r2SCAN+rVV10 gives Hf(MeCp)2Me(OMe) adsorbed on amorphous Si3N4 with 4.3 NH2 and 4.3 NH per nm² (coverage 0.43 per nm², intact) (remark: one small patch, and a learned potential made the glass; the surface is metastable, as it has a lower form) a surface distortion energy of 0.03 eV, a distortion energy of the adsorbate, E_dist,ads of 0.09 eV, an adsorbate-surface interaction energy E_int at the adsorbed geometry of -1.12 eV and a nonlocal dispersion component of E_ads of -0.65 eV. transition-state theory on rev-vdW-DF2//r2SCAN+rVV10 predicts that tetrakis(dimethylamido)hafnium adsorbed on a full inhibitor layer of diethyl sulfide (bound by Et2S → C2H5S* + C2H5*; 2.5 per nm²) on pristine Ru(0001) (1.57 nm² cell, gas at 10 Pa) (remark: not checked against measurements; with estimated vibrations) has a log10 θeq of the intact molecule at 250 °C, neglecting reactions of -9.0. transition-state theory on r2SCAN-D4//PBE0-D3(BJ) predicts that the gas-phase reaction Bi(OEt)3 + H2O → Bi(OH)(OEt)2 + EtOH (remark: not checked against measurements; the saddle lies below the separated products; the barrier from the reactants' complex may be much higher) has a log10 of the pseudo-first-order rate constant in s⁻¹ at 100 Pa of co-reactant and 200 °C of 1.4, a log10 of the pseudo-first-order rate constant in s⁻¹ at 100 Pa of co-reactant and 300 °C of 1.5 and a log10 of the pseudo-first-order rate constant in s⁻¹ at 100 Pa of co-reactant and 400 °C of 1.5. transition-state theory on HSE06-D3(BJ)//r2SCAN+rVV10 with a ωB97M-V cluster correction gives the etch step (*O)3HfF + HCl(g) → (*O)2HfClF···*OH (HCl adding across the Hf-O back bond; Hf in place of the reacting Si atom) on low-cristobalite SiO2(101) carrying 4.9 single silanol (≡Si–OH) sites per nm² (1.63 nm² cell) (remark: r2SCAN+rVV10 missed its lab check on barriers) a log₁₀ of the barrier-crossing rate (s⁻¹ per free site) from the gas phase at 25 °C and 1 Torr of 4.4, a log₁₀ of the barrier-crossing rate (s⁻¹ per free site) from the gas phase at 250 °C and 1 Torr of 3.5 and a log₁₀ of the barrier-crossing rate (s⁻¹ per free site) from the gas phase at 600 °C and 1 Torr of 3.1. r2SCAN on HSE06 geometries predicts that La on Hf's site next to interstitial H in monoclinic HfO2 (space group P21/c) (charge -1, spin 1/2, about C1 symmetry, nucleus: La with 7 O at 2.24 to 2.48 Å and 1 H at 2.83 Å, part of the defect, 3.51 Å from the atom with the most spin) (remark: this charge is never the stable one) has a Voronoi spin population of the atom of 0.004 electrons. r2SCAN-D4/SMD//B3LYP-D4 gives Al-N bond breaking by OH⁻(aq) in AlN modeled as an Al(OH)2(H2O)-NHAl(OH)2(H2O) cluster (3 further explicit waters, etchant at 1 mol/L, hydrolysis) (remark: this method missed its lab check; the metal has fewer neighbors than in many solids, so may react far more easily than its film; the metal may hold too few waters; ωB97M-V's barriers on metals are below measured ones; forms with a further bridge, which can be much lower, were left out) a maximum Gibbs energy rise from the reactants or any minimum to a later transition state at 25 °C of 46.0 kJ/mol and a log10 of the Eyring rate constant per bond (s⁻¹) at 25 °C and 1 M etchant of 4.7. harmonic transition-state theory on r2SCAN+rVV10//rev-vdW-DF2 gives the reaction AlHI2* → AlHI* + I* on Al/Co-terminated CoAl(110) (remark: the same calculation in rev-vdW-DF2 missed its lab check on barriers; the barrier may be too low, as DFT didn't follow the whole path; the slab's lower magnetic state isn't used) a log10(k_rev/s⁻¹) at 300 °C, per site at unit coverages of 5.0 and a log10 of the reaction probability per gas-surface collision at 300 °C of 0.0. rev-vdW-DF2 gives the dissociation of Al(N(CH3)2)Br2* into AlBr2* and N(CH3)2* on Al-terminated Al3Ta(110) a breaking Al-N bond distance at the TS of 2.95 Å, a magnitude of the TS imaginary frequency with the slab atoms held fixed of 180 cm^-1, a total net Bader charge of the adsorbed species in the TS geometry of -1.18 e and a ZPE correction to the forward barrier of -0.05 eV.